| formula | system | method | remark | C 1s core-level binding energy (CLBE, from the surface's pre-adsorption vacuum level, aligned to one measured peak) [eV] |
|---|---|---|---|---|
| clean (-111)-oriented monoclinic HfO2 surface | C atom (bonded to 2 F and C, and to Hf of the surface) of intact adsorbed hexafluorobutadiene, coverage 0.76 per nm² | r²SCAN ΔSCF on r²SCAN+rVV10 geometries | its lab check passed, but had no case like this; at best metastable, as a reacted form is lower | 293.21 |